Computed values

PBEsol on HSE06 geometries predicts that the model's only O atom bonded to two Hf in the amorphous HfO2 in a stack of amorphous HfO2 on amorphous InGaZn4O7 (remark: atoms' shifts narrowly missed their lab check; one small model of the interface) has an initial-state O 1s core-level shift relative to the mean line inside amorphous HfO2 of -0.66 eV.
r²SCAN+rVV10 gives the reaction P-O + HBr → P-Br + H-O of one molecule with one P-O bond in phosphosilicate glass (PSG) with P:Si = 1:8 (Si32P4O74 model) (in the product structure for one 1.6 Å bond of the attacked PO4 unit, selected for low transition-state energy, the leaving O bridging 2 P at an angle of 133°) (remark: the glass is a bond-switching model) an attacked-P Bader charge of 3.30 e, a partial charge (Bader) on the leaving O of -1.47 e, a Bader charge of the molecule-derived Br of -0.33 e and a Bader charge on the transferred H atom of 0.69 e.
r²SCAN ΔSCF on r²SCAN+rVV10 geometries gives a Cl atom (in Cl3Si; bonded to Si; one of 3 alike) of the adsorbed product of the step Si-H* + SiCl4 → Si-SiCl3* + HCl on (100)-oriented Si0.5Ge0.5 in the 2×1 dimer reconstruction with one chemisorbed H at every dimer atom (adsorbate coverage of 0.82 per nm²) (remark: not checked against measurements; one random arrangement of the alloy; the product may have lower forms) a Cl 2p3/2 XPS chemical shift referenced to the Cl atom bonded to Si in the free SiCl4 molecule of -2.30 eV, a ΔBE_initial(Cl 2p3/2) vs. Cl bonded to Si in SiCl4(g) of -0.54 eV and a final-state component ΔE_final of the Cl 2p3/2 shift from Cl bonded to Si in SiCl4 gas of -1.76 eV.
DD-r²SCAN gives a substitutional chlorine impurity at the oxygen site in bixbyite O3Y2 (total spin moment of 1 μB in the 0 charge state and 2 μB in the -1 charge state) (remark: from an extrapolated curve; such barriers missed their lab check, and real ones can be far lower) an electron capture barrier E_b (classical, CCD, initial charge state q = 0) of 0.03 eV and an activation barrier for capture of an electron at charge 0, Marcus model of 0.03 eV.